We ran HSE06 on a Na atom occupying a Ga lattice site in ordered Ga0.875Al0.125As in F-43m (an ordered alloy, on the 24g site with 4 As neighbours at a mean 2.46 Å, with the pure elements as reservoirs) (remark: a lower state may be missing; not checked against measurements) and found that its defect formation energy at mid-gap is 2.41 eV, its preferred defect charge q with the electron chemical potential at mid-gap is -2 e, its charge-state 0 formation energy (EF at the VB maximum) is 2.87 eV, its charge-state -1 formation energy (EF at the VB maximum) is 3.19 eV and its charge-state -2 formation energy (EF at the VB maximum) is 3.90 eV.
When Gd on Ba's site in tetragonal BaTiO3 in P4mm (with the pure elements as reservoirs) is calculated with HSE06 (remark: the perfect host is probably unstable at 0 K; the guest's 4f shell is frozen; not checked against measurements), the defect formation energy at mid-gap is -2.11 eV, the preferred defect charge q with the electron chemical potential at mid-gap is 1 e, the charge-state +1 formation energy (EF at the VB maximum) is -3.78 eV and the charge-state 0 formation energy (EF at the VB maximum) is -0.44 eV.
We ran HSE06 on an interstitial Mn atom in zinc-blende aluminium arsenide (with the pure elements as reservoirs) (remark: a lower state may be missing; a hybrid suits this metal reservoir poorly; not checked against measurements) and found that its defect formation energy at mid-gap is 0.98 eV, its preferred defect charge q with the electron chemical potential at mid-gap is 2 e, its charge-state +2 formation energy (EF at the VB maximum) is -1.11 eV, its charge-state +1 formation energy (EF at the VB maximum) is 0.34 eV and its charge-state 0 formation energy (EF at the VB maximum) is 2.29 eV.
We ran r²SCAN with HSE06 band edges on a Ru atom occupying an Al lattice site in Al7BN8 in Cm (an ordered alloy, on the 4b site with 4 N neighbours at a mean 1.90 Å, with the pure elements as reservoirs) (remark: not checked against measurements) and found that its defect formation energy at mid-gap is 6.13 eV and its preferred defect charge q with the electron chemical potential at mid-gap is 0.00 e.
We ran rev-vdW-DF2 with HSE06 band edges on a Zr atom occupying an Al lattice site in ordered In0.5Al0.5P in P-4m2 (with the pure elements as reservoirs) (remark: not checked against measurements) and found that its defect formation energy at mid-gap is 0.75 eV and its preferred defect charge q with the electron chemical potential at mid-gap is 1 e.
We ran r²SCAN with HSE06 band edges on N on O's site in PbZrO3 in Pbam (on the 4f site with 2 Zr neighbours at a mean 2.05 Å, with the pure elements as reservoirs) (remark: not checked against measurements) and found that its defect formation energy at mid-gap is 4.37 eV and its preferred defect charge q with the electron chemical potential at mid-gap is -1 e.
When an interstitial Co atom in cubic dysprosium sesquioxide (with the pure elements as reservoirs) is calculated with rev-vdW-DF2 with HSE06 band edges (remark: a lower state may be missing; the guest's 4f shell is frozen; not checked against measurements), the defect formation energy at mid-gap is 2.50 eV and the preferred defect charge q with the electron chemical potential at mid-gap is 1 e.
When a S atom occupying a P lattice site in ordered Ga0.75Al0.25P in P-43m (an ordered alloy, with the pure elements as reservoirs) is calculated with r²SCAN with HSE06 band edges (remark: not checked against measurements), the defect formation energy at mid-gap is -0.21 eV and the preferred defect charge q with the electron chemical potential at mid-gap is 1 e.
We ran rev-vdW-DF2 with HSE06 band edges on an interstitial Ta atom in Bi3SbTe6 in R-3m (an ordered alloy, with the pure elements as reservoirs) (remark: a lower state may be missing; not checked against measurements) and found that its defect formation energy at mid-gap is 1.73 eV and its preferred defect charge q with the electron chemical potential at mid-gap is 3 e.
When Si on P's site in GaAl3P4 in P-43m (an ordered alloy, with the pure elements as reservoirs) is calculated with r²SCAN with HSE06 band edges (remark: not checked against measurements), the defect formation energy at mid-gap is 2.43 eV and the preferred defect charge q with the electron chemical potential at mid-gap is -1 e.
When Si on N's site in wurtzite InN in P63mc (with the pure elements as reservoirs) is calculated with HSE06 (remark: an unsure finite-size correction; not checked against measurements), the defect formation energy at mid-gap is 0.30 eV, the preferred defect charge q with the electron chemical potential at mid-gap is 4 e, the charge-state +4 formation energy (EF at the VB maximum) is -1.06 eV and the charge-state +3 formation energy (EF at the VB maximum) is -0.43 eV.
We ran rev-vdW-DF2 with HSE06 band edges on an Ir atom occupying a Zn lattice site in ordered Mg0.25Zn0.75Se in P-43m (an ordered alloy, with the pure elements as reservoirs) (remark: not checked against measurements) and found that its defect formation energy at mid-gap is 3.88 eV and its preferred defect charge q with the electron chemical potential at mid-gap is 0.00 e.
When an interstitial Mo atom in orthorhombic diantimony triselenide (with the pure elements as reservoirs) is calculated with r²SCAN+rVV10 with HSE06 band edges (remark: a lower state may be missing; not checked against measurements), the defect formation energy at mid-gap is 0.79 eV and the preferred defect charge q with the electron chemical potential at mid-gap is 3 e.
We ran r²SCAN with HSE06 band edges on a Cd atom occupying a Sc lattice site in cubic scandium sesquioxide (on the 8a site with 6 O neighbours at a mean 2.12 Å, with the pure elements as reservoirs) (remark: a lower state may be missing; not checked against measurements) and found that its defect formation energy at mid-gap is 6.75 eV and its preferred defect charge q with the electron chemical potential at mid-gap is -1 e.
When a B atom occupying an As lattice site in ordered AlSb0.75As0.25 in P-43m (an ordered alloy, with the pure elements as reservoirs) is calculated with rev-vdW-DF2 with HSE06 band edges (remark: not checked against measurements), the defect formation energy at mid-gap is 2.57 eV and the preferred defect charge q with the electron chemical potential at mid-gap is -2 e.
When interstitial Mn in WO3 in P21/c (with the pure elements as reservoirs) is calculated with r²SCAN with HSE06 band edges (remark: a lower state may be missing; not checked against measurements), the defect formation energy at mid-gap is -4.95 eV and the preferred defect charge q with the electron chemical potential at mid-gap is 4 e.
We ran r²SCAN+rVV10 with HSE06 band edges on a P atom occupying a Te lattice site in sphalerite-type cadmium(II) telluride (with the pure elements as reservoirs) (remark: not checked against measurements) and found that its defect formation energy at mid-gap is 1.29 eV and its preferred defect charge q with the electron chemical potential at mid-gap is -1 e.
We ran HSE06 on Sn on Ga's site in luzonite Ga3AlAs4 in P-43m (an ordered alloy, with the pure elements as reservoirs) (remark: not checked against measurements) and found that its defect formation energy at mid-gap is 1.04 eV, its preferred defect charge q with the electron chemical potential at mid-gap is 1 e and its charge-state +1 formation energy (EF at the VB maximum) is 0.21 eV.
We ran r²SCAN with HSE06 band edges on a N atom occupying an As lattice site in ordered AlSb0.125As0.875 in F-43m (an ordered alloy, on the 24g site with 4 Al neighbours at a mean 2.47 Å, with the pure elements as reservoirs) (remark: not checked against measurements) and found that its defect formation energy at mid-gap is 0.41 eV and its preferred defect charge q with the electron chemical potential at mid-gap is 0.00 e.
When a Te atom occupying an As lattice site in cubic boron monoarsenide (with the pure elements as reservoirs) is calculated with HSE06 (remark: not checked against measurements), the defect formation energy at mid-gap is 2.18 eV, the preferred defect charge q with the electron chemical potential at mid-gap is 1 e and the charge-state +1 formation energy (EF at the VB maximum) is 1.27 eV.
We ran HSE06 on a Bi atom occupying a Pb lattice site in tetragonal lead(II) titanate (with the pure elements as reservoirs) (remark: not checked against measurements) and found that its defect formation energy at mid-gap is 0.09 eV.
We ran r²SCAN with HSE06 band edges on a Bi atom occupying a Zn lattice site in ordered Mg0.125Zn0.875Se in F-43m (an ordered alloy, on the 4b site with 4 Se neighbours at a mean 2.47 Å, with the pure elements as reservoirs) (remark: not checked against measurements) and found that its defect formation energy at mid-gap is 2.11 eV and its preferred defect charge q with the electron chemical potential at mid-gap is 1 e.
When a Mo atom occupying a Zn lattice site in sphalerite (zinc monosulfide) (with the pure elements as reservoirs) is calculated with r²SCAN with HSE06 band edges (remark: not checked against measurements), the defect formation energy at mid-gap is 3.05 eV and the preferred defect charge q with the electron chemical potential at mid-gap is 1 e.
When a Se atom occupying a Sb lattice site in zinc-blende aluminium antimonide (with the pure elements as reservoirs) is calculated with r²SCAN+rVV10 with HSE06 band edges (remark: not checked against measurements), the defect formation energy at mid-gap is -0.42 eV and the preferred defect charge q with the electron chemical potential at mid-gap is 1 e.
When an interstitial Fe atom in hexagonal molybdenum(IV) telluride (with the pure elements as reservoirs) is calculated with rev-vdW-DF2 with HSE06 band edges (remark: a lower state may be missing; not checked against measurements), the defect formation energy at mid-gap is 1.14 eV and the preferred defect charge q with the electron chemical potential at mid-gap is 1 e.
When a Ca atom occupying a Nb lattice site in rhombohedral lithium metaniobate in R3c (with the pure elements as reservoirs) is calculated with HSE06 (remark: a hybrid suits this metal reservoir poorly; not checked against measurements), the defect formation energy at mid-gap is 4.43 eV, the preferred defect charge q with the electron chemical potential at mid-gap is -3 e, the charge-state +1 formation energy (EF at the VB maximum) is 5.21 eV and the charge-state -3 formation energy (EF at the VB maximum) is 12.13 eV.
When a Ge atom occupying a P lattice site in ordered In0.25Al0.75P in P-43m (an ordered alloy, with the pure elements as reservoirs) is calculated with rev-vdW-DF2 with HSE06 band edges (remark: not checked against measurements), the defect formation energy at mid-gap is 1.89 eV and the preferred defect charge q with the electron chemical potential at mid-gap is -1 e.
When Pb on Y's site in YAG (Y3Al5O12) in Ia-3d (with the pure elements as reservoirs) is calculated with HSE06 (remark: a hybrid suits this metal reservoir poorly; not checked against measurements), the defect formation energy at mid-gap is 8.10 eV, the preferred defect charge q with the electron chemical potential at mid-gap is -1 e, the charge-state +1 formation energy (EF at the VB maximum) is 5.94 eV, the charge-state 0 formation energy (EF at the VB maximum) is 8.57 eV and the charge-state -1 formation energy (EF at the VB maximum) is 11.25 eV.
We ran r²SCAN+rVV10 with HSE06 band edges on a Pb atom occupying a Mg lattice site in ordered Mg0.75Cd0.25Te in P-43m (an ordered alloy, with the pure elements as reservoirs) (remark: not checked against measurements) and found that its defect formation energy at mid-gap is 2.01 eV and its preferred defect charge q with the electron chemical potential at mid-gap is 0.00 e.
When a Nb atom occupying a Ga lattice site in CuAu-ordered Ga0.5Al0.5As (an ordered alloy, with the pure elements as reservoirs) is calculated with r²SCAN with HSE06 band edges (remark: not checked against measurements), the defect formation energy at mid-gap is 1.73 eV and the preferred defect charge q with the electron chemical potential at mid-gap is 0.00 e.
We ran HSE06 on an interstitial Ag atom in anosovite-type tritantalum pentanitride (with the pure elements as reservoirs) (remark: a lower state may be missing; not checked against measurements) and found that its defect formation energy at mid-gap is 0.94 eV, its preferred defect charge q with the electron chemical potential at mid-gap is 1 e, its charge-state +3 formation energy (EF at the VB maximum) is -0.30 eV and its charge-state +1 formation energy (EF at the VB maximum) is -0.20 eV.
We ran rev-vdW-DF2 with HSE06 band edges on a Se atom occupying a Te lattice site in rhombohedral dibismuth tritelluride in R-3m (on the 3a site with 6 Bi neighbours at a mean 3.27 Å, with the pure elements as reservoirs) (remark: not checked against measurements) and found that its defect formation energy at mid-gap is -0.24 eV and its preferred defect charge q with the electron chemical potential at mid-gap is 0.00 e.